First-principles data

We ran HSE06 (relaxed in HSE06) on (O2)_i in a-In2O3 (at a void-edge site hosting molecular O2 (S = 1) at q = 0, neither O coordinated to a metal, E_F = E_C, O2 gas reference) (remark: a learned potential made the glass; not checked against measurements, and a related check on crystals missed; without dispersion; one site in one model) and found that its E_f (q = 0) is 0.95 eV and its E_f (q = -1) is 1.35 eV.
We ran transition-state theory on ωB97M(2)//PBE0-D3(BJ) with Lindemann falloff on the gas-phase reaction AlH2(MeCp) → AlH + MeCpH (MeCpH: 1-methylcyclopentadiene) (remark: the same calculation in ωB97M-V missed its lab check on main-group rates; a bond opens before this saddle, over an unknown barrier) and found that its log10 of the upper limit to the rate constant in s⁻¹ at 300 °C in 100 Pa of N2 is -7.1.